amorphous SiO2 with 4.1×10¹⁴ OH/cm², reaction O-H* + Hf(MeCp)2Me(OMe) → O-Hf(MeCp)2(OMe)* + CH4 (Hf(MeCp)2Me(OMe) = methoxo(methyl)bis(methylcyclopentadienyl)hafnium), 1.45 nm² cell, gas at 10 Pa by transition-state theory on r²SCAN+rVV10 (remark: this method missed its lab check on sticking probabilities; a lower path may exist; one patch of a glass that a learned potential made; the reference surface relaxed to a lower form; the slab has a lower form; with estimated vibrations) => log10(net TOF / s⁻¹) at 150 °C, without competing reactions 3.4, log10(net TOF / s⁻¹) at 250 °C, without competing reactions 3.3, log10(net TOF / s⁻¹) at 350 °C, without competing reactions 2.2, log10(net TOF / s⁻¹) at 450 °C, without competing reactions 1.4